DFT results

MoWS₃ (Pm) was studied in r²SCAN, where its average distance between Mo and its 8 nearest neighbours equals 2.569 angstrom and its average distance between W and its 8 nearest neighbours equals 2.553 angstrom.
CrMoFe (Cmmm) was studied in PBEsol, where its average distance between Mo and its 8 nearest neighbours equals 2.539 angstrom.